Simulation summary

Calculations on Cu8MnSn3Se4S8 in Cm with r2SCAN (remark: the magnetic order is undecided) yield a largest atomic moment of 3.95 μB, a magnetisation of 0.08 T and a size of the spin polarisation at Fermi level of 15 %.
Calculations on Ba16Mn7GeO32 in C2/m with r²SCAN+U (remark: the magnetic order is undecided) yield a largest atomic moment of 2.63 μB, a magnetisation of 0.04 T and a lead of parallel spins over the best other order of -23 meV per magnetic atom.